DFT results

rutile TiO2, (101)-oriented surface, 7.4 Å thick film by PBEsol → avg. NN distance r_NN 1.851 Å, distance between the top and bottom atomic planes of the slab 6.322 Å, minimum interatomic distance 1.785 Å
CdI2-type SnSe2, 2D sheet, 2 layers thick by PBE+D3(BJ) → avg. NN distance r_NN 2.730 Å, vertical distance between the top and bottom atoms 9.194 Å, mean interlayer d-spacing 6.000 Å
FeCo2Ni2, (100)-oriented slab, ~11 Å thick, indexed on the ordered crystal's axes, outermost Co replaced by Mn by PBEsol → avg. NN distance r_NN 2.429 Å, vertical distance between the top and bottom atoms 9.997 Å, substituent–host nearest-neighbor distance in the film 2.440 Å
rock-salt NaCl (space group Fm-3m), (110) surface, 7.9 Å film by PBEsol → avg. NN distance r_NN 2.707 Å, distance between the top and bottom atomic planes of the slab 5.996 Å, minimum interatomic distance 2.688 Å
Si6C3SnGe2 (space group Cm), (010) surface, 5.4 Å film by PBE → avg. NN distance r_NN 2.016 Å, distance between the top and bottom atomic planes of the slab 4.493 Å, minimum interatomic distance 1.788 Å
L10 NiFe, (110)-oriented surface, 5.2 Å thick film by PBEsol → avg. NN distance r_NN 2.444 Å, distance between the top and bottom atomic planes of the slab 3.470 Å, minimum interatomic distance 2.431 Å
millerite (NiS) (space group R3m), (11-20)-oriented surface, 18.8 Å thick film by PBEsol → avg. NN distance r_NN 2.199 Å, distance between the top and bottom atomic planes of the slab 17.46 Å, minimum interatomic distance 2.164 Å
SiGeO4 (space group Cmmm), (010) surface, 15.5 Å film by PBE → avg. NN distance r_NN 1.823 Å, distance between the top and bottom atomic planes of the slab 14.81 Å, minimum interatomic distance 1.718 Å
Ta5NbN6 (space group P-62m), (10-10) surface, 9.0 Å film by PBEsol → avg. NN distance r_NN 2.024 Å, distance between the top and bottom atomic planes of the slab 8.101 Å, minimum interatomic distance 1.944 Å
AlSc2N3 (space group Immm), (001)-oriented surface, 9.2 Å thick film by PBE → avg. NN distance r_NN 2.062 Å, distance between the top and bottom atomic planes of the slab 7.459 Å, minimum interatomic distance 1.963 Å
In2GaSbAs2 (space group P3m1), (11-20)-oriented surface, 6.6 Å thick film by PBE → avg. NN distance r_NN 2.608 Å, distance between the top and bottom atomic planes of the slab 4.929 Å, minimum interatomic distance 2.461 Å
InGaAl3As5 (space group Imm2), (100)-oriented surface, 8.1 Å thick film by PBEsol → avg. NN distance r_NN 2.460 Å, distance between the top and bottom atomic planes of the slab 6.774 Å, minimum interatomic distance 2.423 Å